reaction Al(Me-amd)(C2H5)2* → Al(Me-amd)(C2H5)* + C2H5* on Al-terminated NiAl(100), Me-amd: N,N'-dimethylacetamidinate | r²SCAN+rVV10//rev-vdW-DF2 (remark: the same calculation in rev-vdW-DF2 missed its lab check) | saddle-point energy with respect to the gaseous reactant -2.98 eV
P21/c-phase Hf<sub>0.5</sub>Zr<sub>0.5</sub>O<sub>2</sub> with 3.12% of the cation sites taken by Y and 1.56% of the anion sites taken by F, zero stress, one Zr<sub>16</sub>Hf<sub>15</sub>YO<sub>63</sub>F special quasirandom structure (SQS) | DFT-HSE06 (remark: not checked against measurements) | ε<sub>∞</sub> (mean) 4.35
added Sn atom in a-Si<sub>2</sub>N<sub>2</sub>O, in the 0 charge state, mean over the most stable site of each cell | DFT-r2SCAN (remark: this method missed its lab check; a learned potential made the glass; the guest binds to a flaw of the glass in some cells) | distance from Sn to its nearest neighbor 2.18 angstrom
aluminum nitride, complex of an Y-for-Al substitution and a C-for-N substitution, charge-state-specific ground-state geometry | DD-r²SCAN (remark: not checked against measurements) | relaxation volume in charge state 0 15.5 Å³ | biaxial strain coefficient of the formation energy, (001) plane, tensile strain positive, charge state q = 0 -437 meV/% | strain derivative of the defect formation energy under uniaxial tension along [100], charge state 0 -156 meV/%
HfZrO4 [P-1], As on O's site, an ordered alloy, on the 2i site with 1 Hf + 2 Zr + 1 O neighbours at a mean 2.20 Å, with the pure elements as reservoirs | DFT-HSE06 (remark: not checked against measurements) | defect formation energy of the +3 charge state for E<sub>F</sub> at the valence band edge -0.33 eV
reaction TaBr<sub>5</sub>(g) + 5/3 NH<sub>3</sub>(g) → TaN(s) + 1/3 N<sub>2</sub>(g) + 5 HBr(g) | r²SCAN+rVV10//rev-vdW-DF2 (remark: this method missed its lab check, putting depositions too far uphill) | reaction energy (electronic) 2.96 eV | Gibbs free energy change at 200 °C for gaseous reactants and products each at 1 bar 0.84 eV | Gibbs free energy change at 300 °C for gaseous reactants and products each at 1 bar 0.51 eV | Gibbs free energy change at 400 °C for gaseous reactants and products each at 1 bar 0.19 eV
shorted Hf<sub>0.5</sub>Zr<sub>0.5</sub>O<sub>2</sub> FeCAP (Pca21 phase, (001) orientation) with HfN(110) on both sides, 8 cation planes (ordered alloy), rock-salt HfN under strain to fit the film, abrupt single-domain interfaces, polarization taken relative to cubic fluorite, planes counted from the interface P is pointing away from | r²SCAN+rVV10 (remark: not checked against measurements; the electrode is strained by up to 5.1%) | g(E<sub>F</sub>) for cation layer 7 0.072 per eV per cation | g(E<sub>F</sub>) for cation layer 8 0.21 per eV per cation
amorphous InGaZnO_x (In/Ga/Zn molar ratio 2/3/1), In atom (neighbours O at 2.08, 2.11, 2.13, 2.25, 2.31 and 2.35 Å; nearest metal Ga at 3.00 Å; 6.2 Å from the defect) at an O vacancy holding one H (charge 0; as H on metal; the missing O was bonded to 1 In, 2 Ga and 1 Zn; nearest metals Ga at 1.8 Å, Ga at 2.2 Å, In at 2.4 Å, Zn at 2.9 Å and Ga at 3.6 Å) | LAK on r²SCAN geometries (remark: not checked against measurements; a learned potential made the glass; it may ionize in a larger cell; the isotropic part lacks core polarization; this form is never the stable one in HSE06) | ¹¹⁵In Fermi contact hyperfine coupling 92.0 MHz | ¹¹⁵In hyperfine coupling tensor principal component (smallest in magnitude) 91.0 MHz | A<sub>mid</sub>(¹¹⁵In) (hyperfine principal value of intermediate magnitude) 91.0 MHz | ¹¹⁵In HFCC (largest-magnitude principal component) 94.0 MHz
thermal ALD of platinum films on Pt(111) from Pt(CH<sub>3</sub>)<sub>2</sub>(CO)<sub>2</sub>, with NH<sub>3</sub> as the second reactant, doses: 10 Pa for 2 s then 100 Pa for 10 s, with 5 s purges | a mean-field microkinetic model on r²SCAN+rVV10//rev-vdW-DF2 (worse than guessing on published processes) (remark: this model missed its lab check; the model has no sink for the precursor's carbon, so any that stays limits growth; no sign that the precursor is stable; saturation is unsure, as dense layers rebuild the surface) | highest temperature of the ALD window, scanned from 50 to 400 °C 400 °C
vanadium disilicide [P6<sub>2</sub>22], migration of the N interstitial, transport along [001], the axis of lowest mobility | PBEsol + harmonic transition-state theory on rescaled r²SCAN geometries and vibrations (remark: not checked against measurements) | log10 diffusivity (m²/s, T = 100 °C) -18.2 | log10 diffusivity (m²/s, T = 400 °C) -12.7 | log10 diffusivity (m²/s, T = 800 °C) -10.1 | effective activation energy of diffusivity, −k<sub>B</sub> d(ln D)/d(1/T), at 400 °C 0.92 eV | base-10 logarithm of the Arrhenius prefactor for diffusion in m²/s at 400 °C -5.8
HfF4(100), ligand transfer F* + SiBr4 → Br* + SiFBr3, which hands Br to a top Hf atom (originally bonded to 6 F), 1.52 nm² cell | r²SCAN+rVV10 | q<sub>TS</sub>(Hf) of the reacting atom (Bader) 2.86 e | q<sub>TS</sub>(F) of the reacting atom (Bader) -0.85 e | q<sub>TS</sub>(Si) of the reacting atom (Bader) 2.70 e | q<sub>TS</sub>(Br) of the reacting atom (Bader) -0.56 e
Ge(100)-(2×1), with one H on each dimer atom, reaction Ge-H* + AlMe3 → Ge-Me* + AlHMe2 (ligand's swap with surface hydrogen), 1.28 nm² cell | r²SCAN+rVV10 (remark: not checked against measurements) | adsorption energy before reaction, E(adsorbed) − E(separated) -0.58 eV | E<sub>rxn</sub> (separated products vs. separated reactants) 0.17 eV | reaction energy from separated reactants to adsorbed products, before desorption -0.44 eV | energy cost of desorbing the gaseous product from the surface 0.61 eV